Simulation summary

r²SCAN ΔSCF on r²SCAN+rVV10 geometries run on hydroxylated monoclinic HfO2(-111), with 2.3 terminal OH and 2.3 bridging OH per nm², C atom (in C4H12N2Zr; bonded to 3 H and N; one of 4 alike) of the adsorbed product of the step O-H* + O-Zr(NMe2)3* → (O)2Zr(NMe2)2* + HNMe2 (earlier: Zr(NMe2)4 binds at O-H and loses NMe2 as HNMe2), coverage 0.76 per nm² (remark: its lab check passed, but had no case like this; the product may have lower forms) finished: BE(C 1s) relative to E_vac of the surface prior to adsorption (single-line experimental calibration) = 290.49 eV
HSE06 ΔSCF on r²SCAN+rVV10 geometries run on bare m-ZrO2(-111) surface, C atom (in C3H9OSi; bonded to 3 H and Si; one of 3 alike) of reacted SiMe3(OH) (split into C3H9OSi (on Zr) and H (on O)), coverage 0.75 × 10¹⁴ cm⁻² (remark: its lab check passed, but had no case like this; other products may be lower) finished: BE(C 1s) relative to E_vac of the surface prior to adsorption (single-line experimental calibration) = 289.20 eV
PBEsol ΔSCF on r²SCAN+rVV10 geometries run on (101)-oriented α-cristobalite SiO2 with 4.9 × 10¹⁴ surface F atoms/cm², C atom (bonded to 3 H and N; one of 8 alike) of intact adsorbed Zr(NMe2)4, coverage 0.61 × 10¹⁴ cm⁻² (remark: its lab check passed, but had no case like this; at best metastable, as a reacted form is lower) finished: BE(C 1s) relative to E_vac of the surface prior to adsorption (single-line experimental calibration) = 291.36 eV
PBEsol ΔSCF on r²SCAN+rVV10 geometries run on β-Si3N4(0001) with 6.0 OH and 6.0 NH per nm², C atom (in C12H33HfN4; bonded to 3 H and C; one of 4 alike) of reacted Hf(NEtMe)4 (turned into C12H33HfN4 (with H from the slab, on O)), coverage 0.67 per nm² (remark: its lab check passed, but had no case like this; the surface is metastable, as it has a lower form; other products may be lower) finished: BE(C 1s) relative to E_vac of the surface prior to adsorption (single-line experimental calibration) = 290.42 eV
RPBE ΔSCF on r²SCAN+rVV10 geometries run on pristine Mo(110), C atom (bonded to H and 2 C, and to 3 Mo of the surface; one of 2 alike) of intact adsorbed Mo(C6H6)2, coverage 0.89 × 10¹⁴ cm⁻² (remark: its lab check passed, but had no case like this; partly dissociated, with a bond stretched by over 18%) finished: C 1s BE (vs. E_F, one-point calibration to experiment) = 284.47 eV
PBEsol ΔSCF on r²SCAN+rVV10 geometries run on pristine Cu(111), C atom (bonded to 3 H and C; one of 3 alike) of intact adsorbed AsH2(tBu), coverage 1.14 × 10¹⁴ cm⁻² (remark: its lab check passed, but had no case like this; the hole is probably overscreened in this small cell) finished: C 1s BE (vs. E_F, one-point calibration to experiment) = 284.81 eV
PBEsol ΔSCF on r²SCAN+rVV10 geometries run on (1-102) face of alpha-phase Al2O3, hydroxylated to 4.1 terminally bound and 4.1 bridge-bonded OH per nm², C atom (bonded to 2 H, C and S) of intact adsorbed EtSH, coverage 0.82 × 10¹⁴ cm⁻² (remark: its lab check passed, but had no case like this; at best metastable, as a reacted form is lower) finished: BE(C 1s) relative to E_vac of the surface prior to adsorption (single-line experimental calibration) = 290.36 eV
r²SCAN ΔSCF on r²SCAN+rVV10 geometries run on pristine Ru(0001), C atom (bonded to H, O and 2 C; C-O 1.43 Å, C-C 1.51 to 1.52 Å; one of 3 alike) of intact adsorbed Hf(OiPr)4, coverage 0.63 × 10¹⁴ cm⁻² (remark: its lab check passed, but had no case like this) finished: C 1s BE (vs. E_F, one-point calibration to experiment) = 286.28 eV